DFT results

amorphous Zn2SiO4, reaction Si-O + H2O → Si-OH + H-O of one molecule with one Si-O bond, at one 1.66 Å bond picked as typical, with the attacked Si bonded to 4 O, and the leaving O to 2 Si and 1 Zn at angles of 120° and 121° to the bond; r2SCAN+rVV10 (remark: barely checked against measurements; a learned potential made the glass; other bonds change too; probably about 0.2 eV too low, to judge by coupled cluster on molecules; the search is unsure in glasses with a metal; the highest of 2 saddles; includes the molecule's move from another atom, where it may react more easily); activation energy relative to the molecule's lowest-energy state next to the bond 1.58 eV